At the r²SCAN, harmonic level, RuZn5 (Immm) (element: Zn) shows a lowest optical phonon frequency ω$_{opt}$(Γ) in r2SCAN (< 0 if imaginary) of 42 cm^-1, a r2SCAN wavenumber of the highest optical mode at Γ excluding the non-analytical term of 240 cm^-1, a r2SCAN frequency of the softest cell-doubling mode (imaginary shown as negative) of 34 cm^-1, a frequency of the leading phonon instability in r²SCAN (negative, 0 if no mode is unstable) of 0 cm^-1, a maximum phonon energy ħω_max (r²SCAN) of 260 cm^-1 and a ⟨ω$_{ph}$⟩ (r2SCAN) of 152 cm^-1.
According to r²SCAN+rVV10, rhombohedral magnesium polonide (MgPo) (R$\bar{3}$m) (temperature: 300) has a largest eigenvalue of κ$_{lat}$ (r2SCAN, phonon BTE, T = 300 K) of 1.86 W m⁻¹ K⁻¹, an isotopically pure average lattice thermal conductivity at room temperature (r2SCAN, BTE) of 1.67 W m⁻¹ K⁻¹, a 4ph scattering rate Γ$_{4ph}$ normalised by the total rate for heat-carrying modes at room temperature (BTE with r2SCAN force constants) of 13.9 %, a phonon mean free path at 50% cumulative lattice thermal conductivity at room temperature (BTE, r2SCAN) of 13.8 nm, a lattice thermal conductivity along the a axis at room temperature from the Boltzmann transport equation with r2SCAN of 1.57 W m⁻¹ K⁻¹ and a BTE-calculated b-direction phonon thermal conductivity κ$_{ph}$ at room temperature in r2SCAN of 1.57 W m⁻¹ K⁻¹.
At the BSE on r²SCAN level, rhombohedral RuCO$_3$ (R$\bar{3}$c) shows an O K-edge linear dichroism of 2.03 Mb and a redshift of the first oxygen K-edge peak from the conduction band onset by the Bethe-Salpeter equation of 0.5 eV.
At the DFT (r2SCAN) level, Cu2Sb-type manganese aluminum germanide shows a modulus of rigidity (G) of 72 GPa and a Young's modulus of elasticity of 177 GPa.
At the Meep, on r²SCAN+U with the gap of HSE06 level, orthorhombic Cu$_3$Ba$_2$O$_5$ (Cmmm) shows an ER of the wire-grid polarizer (WGP) at 193 nm of 12.1 dB and a wire-grid polarizer transmittance at 193 nm of 44 %.
At the r²SCAN+U level, beta-NiB$_4$O$_7$ shows a bulk modulus B$_0$ of 236 GPa.
According to DFT (r2SCAN), a (010) slab of monoclinic Sc$_5$GeSe$_5$ (C2/m) has a surface energy of 0.54 J/m².
At the r²SCAN+rVV10 level, In4As3Te (I-42m) shows a ρ$_{calc}$ of 5.41 g/cm³, a formation energy ΔE$_{cp}$ relative to the most competing phases of 108 meV/atom, a cohesive energy (E$_{coh}$) of 3.05 eV atom⁻¹ and a density of states at the Fermi level of 0.30 per eV per atom.
At the r²SCAN+rVV10 level, the (100) surface of Hg3Te2I2 (I213) shows a surface energy of 0.32 J/m².
According to perturbation theory (r²SCAN), RbMo2O4 (P1) (temperature: 900, bands: hse06, carriers: electrons, doping: 19) has a high-frequency dielectric constant used as input to AMSET of 9.5.
According to r²SCAN+rVV10, orthorhombic AgSbSe (Pnma) has a modulus of rigidity (G) of 8 GPa and a Young's modulus of elasticity of 24 GPa.
At the DFT (r2SCAN) level, Ba6SrCa2Al6O18 (R-3m) shows a total magnetic moment per atom of 0.00 μB/atom.
At the DFT (r2SCAN) level, rhombohedral GaGeCN (R3m) (temperature: 300) shows a κ$_L$ along c at room temperature (r2SCAN-BTE) of 150.52 W m⁻¹ K⁻¹.
According to DFT (r2SCAN), tetragonal MnZnS$_2$ (I$\bar{4}$2d) has a site magnetic moment (max.) of 4.13 μ_B, a μ_0M_s of 0.00 T and an energy by which FM order is favored over the best competing order of -113 meV per magnetic atom.
At the r²SCAN+U level, La2Gd2Cu2MnO10 (P21/c) shows a ΔH$_f$ of -2.80 eV atom⁻¹.
According to DFT (r2SCAN), trigonal Cd$_2$Mg$_6$SeS$_7$ (P3m1) (temperature: 300) has a largest eigenvalue of κ$_{lat}$ (r2SCAN, phonon BTE, T = 300 K) of 14.29 W m⁻¹ K⁻¹, an isotopically pure average lattice thermal conductivity at room temperature (r2SCAN, BTE) of 10.87 W m⁻¹ K⁻¹, a 4ph scattering rate Γ$_{4ph}$ normalised by the total rate for heat-carrying modes at room temperature (BTE with r2SCAN force constants) of 15.3 %, a phonon mean free path at 50% cumulative lattice thermal conductivity at room temperature (BTE, r2SCAN) of 35.1 nm, a lattice thermal conductivity along the a axis at room temperature from the Boltzmann transport equation with r2SCAN of 14.29 W m⁻¹ K⁻¹ and a BTE-calculated b-direction phonon thermal conductivity κ$_{ph}$ at room temperature in r2SCAN of 14.29 W m⁻¹ K⁻¹.